First-principles data

Compound & Symmetry & System & Functional & Remark & Principal component of A(¹⁷O) with the smallest absolute value [MHz] & Oxygen-17 hyperfine interaction tensor eigenvalue with the middle absolute value [MHz] & ¹⁷O A-tensor eigenvalue of largest magnitude [MHz] & Core contribution to the ¹⁷O Fermi contact term [MHz] \\
\hline
monoclinic HfO2 & P21/c & Ir on Hf's site, charge -2, spin 1/2, about C1 symmetry, nucleus: O with 2 Hf at 1.94 to 1.95 Å, 2.96 Å from the atom with the most spin & HSE06 hybrid DFT & this charge is never the stable one & -1.72 & -1.83 & -6.35 & 0.94 \\